## HfCu₂ (I4/mmm), (110)-oriented surface, film 4.6 angstroms in thickness
DFT-LDA results
remark: doubtful: it includes the strain energy of another functional's geometry
surface energy per unit area: 1.81 J/m^2

## Ti₃MoIr₂ (Cmmm), (100)-oriented surface, film 6.5 angstroms in thickness
GGA-PBEsol results
surface energy per unit area: 2.68 J/m^2

## Y₃Ag₂Al (P3̄m1), (101̄0)-oriented surface, film 8.7 angstroms in thickness
r²SCAN results
surface energy per unit area: 1.16 J/m^2

## BaZrWN₄ (P2₁/m), (100)-oriented surface, film 10.9 angstroms in thickness
r²SCAN results
surface energy per unit area: 0.99 J/m^2

## AgCu₅ (Cmmm), (010)-oriented surface, film 10.9 angstroms in thickness
EAM (force field) results
surface energy per unit area: 1.48 J/m^2

## CaPSe₃ (P2₁/c), (100)-oriented surface, film 11.3 angstroms in thickness
r²SCAN results
remark: doubtful: it includes the strain energy of another functional's geometry
surface energy per unit area: 0.25 J/m^2

## Bi2AsS2 (C2/m), (010) surface, 8.1 Å film
PET-OMat-S (machine-learned potential) results
surface energy per unit area: 0.43 J/m^2

## YbPtSb (F4̄3m), (110)-oriented surface, film 6.9 angstroms in thickness
GGA-PBEsol results
surface energy per unit area: 1.08 J/m^2

## CsClF₆ (R3̄), (112̄0)-oriented surface, film 15.8 angstroms in thickness
GGA-PBEsol results
surface energy per unit area: 0.05 J/m^2

## Ru2Ni3Al5 (Cmmm), (100) surface, 6.1 Å film
r2SCAN+rVV10 results
remark: doubtful: it includes the strain energy of another functional's geometry
surface energy per unit area: 2.43 J/m^2

## FePd₃Au (C2/c), (001)-oriented surface, film 9.0 angstroms in thickness
HSE results
remark: doubtful: it includes the strain energy of another functional's geometry
surface energy per unit area: 1.16 J/m^2

## CaNi₂SiAs (I4mm), (100)-oriented surface, film 4.0 angstroms in thickness
r2SCAN-L results
remark: doubtful: it includes the strain energy of another functional's geometry
surface energy per unit area: 1.13 J/m^2

## L12 CrPt₃ (Pm3̄m), (111)-oriented surface, film 6.7 angstroms in thickness
HSE results
remark: doubtful: it includes the strain energy of another functional's geometry
surface energy per unit area: 1.67 J/m^2

## CoPSe (cobalt phosphoselenide) (Pca2₁), (100)-oriented surface, film 11.0 angstroms in thickness
DFT-LDA results
remark: doubtful: it includes the strain energy of another functional's geometry
surface energy per unit area: 1.39 J/m^2

## ScAsTe (P4/nmm), (100)-oriented surface, film 7.8 angstroms in thickness
HSE results
remark: doubtful: it includes the strain energy of another functional's geometry
surface energy per unit area: 0.68 J/m^2

## BaCa₂Mg (P4mm), (110)-oriented surface, film 5.8 angstroms in thickness
r²SCAN results
surface energy per unit area: 0.44 J/m^2